Compound & Space group & Case & Method & Remark & Result \\
\hline
amorphous ZrO2 film on amorphous Al2O3 & - & Al atom (bonded to 5 O at 1.83 to 1.95 Å; 4.4 Å from the defect's centre; 1.0 Å into the amorphous Al2O3 from the interface) at interstitial H (charge +1; 2.2 Å into the amorphous Al2O3 from the interface) in a stack & r2SCAN ΔSCF on HSE06 geometries & atoms' shifts narrowly missed their lab check; one small model of the interface; includes a wider rearrangement of the stack; the frozen core made Al's shifts 12% off in test molecules & core-level Al 2p binding-energy shift (relative to the same atom without the defect) 0.10 eV \\
InGaZnO4 with an amorphous structure & - & Zn atom (bonded to 4 O; 3.31 Å from the defect) at interstitial H (charge +1; as a hydroxyl; nearest metals Ga at 2.3 Å, Ga at 2.4 Å, Zn at 2.6 Å, Zn at 2.6 Å and Ga at 2.9 Å) & LAK on r2SCAN geometries & such values missed their lab check; a learned potential made the glass & quadrupole coupling C_Q of ⁶⁷Zn -13.5 MHz \\
MgO & - & B at the Mg position complexed with an O-site vacancy (BMg–VO), charge +3, Cs symmetry, local vibrational mode: the highest of 4, mainly a stretch of O-B & r²SCAN & - & share of the mode's kinetic energy (on the defect's B) 0.74; share of the mode's kinetic energy (on an O 1.40 Å from the defect's B) 0.15; share of the mode's kinetic energy (on an O 1.41 Å from the defect's B, the higher in share of 2 such) 0.04; share of the mode's kinetic energy (on an O 1.41 Å from the defect's B, the lower in share of 2 such) 0.04; angle of the motion from a ⟨111⟩ direction (for the defect's B) 24 degrees \\
reaction TaBr5(g) + Si2Cl6(g) + 11/2 H2(g) → TaSi2(s) + 5 HBr(g) + 6 HCl(g) & - & - & ωB97M-V with measured sublimation enthalpies and rev-vdW-DF2's formation energy of the solid & this method missed its lab check & reaction enthalpy at 298 K 5.99 eV \\
aminated m-HfO2(001) surface with 3.8 bridging NH2 and 3.8 bridging OH groups per nm², following uptake of 5.7 HCl molecules per nm² & - & removal of one surface atom as HfCl4(g), 1.05 nm² supercell & rev-vdW-DF2//r2SCAN+rVV10 & not checked against measurements; a rebuilt layer, which a real surface needn't reach; an upper bound; the starting surface has a lower form & removal energy (at the easiest site found, with any ligands taken from the surface) 4.04 eV \\
the reaction OSiO* → SiO* + O* on Ru/Si-terminated CsCl-type RuSi(110) & - & - & rev-vdW-DF2 & - & Si-O distance in the transition state (breaking bond) 2.45 Å; magnitude of the transition state's imaginary frequency (rigid slab) 152 cm-1; net Bader charge on the adsorbate in the transition state -1.75 e; zero-point correction to the forward barrier -0.04 eV \\
the reaction SiBr3Cl* → SiBr2Cl* + Br* on Si-terminated Mo3Si(110) & - & - & rev-vdW-DF2 & not checked against measurements & reaction energy (each species adsorbed separately) -1.58 eV \\
CaCu2P2 & I4/mmm & r2SCAN structure & HSE06 & - & ballistic conductance per area (across the (001) plane) 0.150 ×10¹⁵ S/m²; ballistic conductance per area (across the (100) plane) 0.146 ×10¹⁵ S/m²; ballistic conductance per area (across the (110) plane) 0.154 ×10¹⁵ S/m²; ballistic conductance per area (across the (101) plane) 0.151 ×10¹⁵ S/m²; ballistic conductance per area (across the (111) plane) 0.155 ×10¹⁵ S/m² \\
single Zn atom adsorbed on the bare (-111) surface of monoclinic ZrO2 & - & - & transition-state theory on HSE06//r2SCAN+rVV10 with r2SCAN+rVV10's prefactor & the same calculation in r2SCAN+rVV10 missed its lab check on barriers; the prefactor is assumed, and may be tenfold off; only a scale, as the barrier is under 3 kT & rate per path of hopping in the second easiest direction (25 °C) 1.9e+12 s⁻¹; rate per path of hopping in the second easiest direction (100 °C) 3e+12 s⁻¹; rate per path of hopping in the second easiest direction (250 °C) 5.1e+12 s⁻¹; rate per path of hopping in the second easiest direction (400 °C) 6.8e+12 s⁻¹ \\
a Ge dangling bond (backed by two Ge and one O) near the interface of SiO2 on Ge(001) & - & 0.6 Å into the Ge from interface 1, total charge 0, reaction: Ge-H → bare Ge + H in a nearby bond & RPBE + transition-state theory with a kT/h prefactor & one path at one site in one model; not checked against measurements & log10 of the zero-point-corrected forward rate per second (at 125 °C) -6.2; log10 of the zero-point-corrected forward rate per second (at 400 °C) 1.8; log10 of the zero-point-corrected reverse rate per second (at 125 °C) 5.7; log10 of the zero-point-corrected reverse rate per second (at 400 °C) 8.9 \\
bare NiAl(110) & - & Zn atom (bonded to 2 C, and to 2 Al of the surface) of intact adsorbed ZnMe2, coverage 1.08 per nm² & RPBE ΔSCF on r2SCAN+rVV10 geometries & not checked against measurements; at best metastable, as a reacted form is lower & core-level Zn 2p3/2 binding-energy shift (relative to Zn bonded to 2 C in gaseous ZnMe2, after adding the adsorbate-free surface's work function) -2.73 eV \\
CHCCCHC on the silicon-terminated (021) surface of C49-phase TiSi2 (lattice parameters a < c < b) & - & - & rev-vdW-DF2 & the surface itself rearranges & net Bader charge on the adsorbate -4.12 e; work function change on adsorption (one adsorbate per 1.36 nm²) -0.22 eV; highest harmonic wavenumber of the adsorbate 3024 cm-1 \\
a 4-atom Ag cluster on bare TiN(100) & - & unreacted with the surface & r2SCAN+rVV10 & this method missed its lab check; a larger cell may hold a lower, longer shape & energy of the heaped or upright form less the flat-lying form 0.73 eV \\
non-crystalline SiO2 with 4.1 surface OH groups per square nanometer & - & reaction O-H* + HfCpCl3 → O-HfCl3* + CpH (HfCpCl3 = trichloro(cyclopentadienyl)hafnium) at a full inhibitor layer of (dimethylamino)trimethylsilane (bound by SiMe3(NMe2) + H* → SiC3H9* + C2H7N; 2.8 per nm²), less one molecule per cell,, surface cell area 1.45 nm² & rev-vdW-DF2//r2SCAN+rVV10 & not checked against measurements; one patch of a glass that a learned potential made; the slab has a lower form & transition-state energy (relative to the separated reactants) 0.80 eV; activation barrier (from the adsorbed state) 1.48 eV; shift of the transition-state energy by the inhibitor (inhibited less uninhibited surface, each at its best site) 0.63 eV; reaction energy (from the separated reactants to the adsorbed products) -0.35 eV; reaction energy (from the separated reactants to the separated products) 0.05 eV \\
production of CF3⁻ plus CF2I by dissociative attachment of a free electron to vapor-phase C2F5I & - & parent molecule: pentafluoroiodoethane & ωB97M-V//ωB97X-D3(BJ) & not checked against measurements & thermochemical threshold energy at 0 K 2.10 eV \\
[GaCl4]- in aqueous media & - & tetrahedral configuration, multiplicity 1 & B3LYP-D4/C-PCM with 12 explicit outer waters & - & mean bond length from Ga to Cl 2.220 Å; number of hydrogen bonds donated to the outer waters 0.00; number of hydrogen bonds accepted from the outer waters 4 \\